We ran PBE0 on triclinic Hf7O32Sr16Te (P1) and found that its density is 6.35 g/cm³ and its energy above competing phases is 52 meV/atom. When NaCl-type SbTh is calculated with r2SCAN+rVV10, the density is 9.18 g/cm³, the cohesive energy is 5.66 eV/atom and the states at Fermi level is 0.73 per eV per atom. When cubic Ge2Pd (Pa-3) is calculated with r2SCAN+rVV10, the density is 7.57 g/cm³, the energy above competing phases is 245 meV/atom, the cohesive energy is 4.23 eV/atom and the states at Fermi level is 0.47 per eV per atom. We ran DFT-r2SCAN on cubic Mg3O6W (Ia-3) and found that its density is 5.45 g/cm³, its energy above competing phases is 44 meV/atom and its cohesive energy is 5.75 eV/atom.